DFT results

1. Rh₂Re₂Ba₂As₃P [C2, No. 5], 4.5 GPa: PBEsol calculated band gap 0.00 eV
2. C₁₂H₁₆CdN₂O₈ [C2/m, No. 12], 6 GPa: DSH calculated band gap 5.79 eV
3. Sc4AgGa2In [R-3m], at 4 GPa: v2-sregTM density of states within about 0.2 eV of the Fermi level 0.789 states/eV per atom
4. AlCs₂H₅ [P4/mmm, No. 123]: RPA@r²SCAN formation energy -0.33 eV per atom
5. GaAlPAs [P3m1]: PBEsol calculated smallest direct gap 1.069 eV
6. Ta₂NiSe₆ [C2/m, No. 12]: HSE06 calculated band gap 0.00 eV
7. SnTa₄C₂Se [P6̄m2, No. 187]: mBEEF volume 14.9 Å³ per atom
8. rock-salt gallium mononitride: PBEsol calculated smallest direct gap 2.790 eV; vs measured: GaN (P63mc): band gap = 3.4 eV (bulk)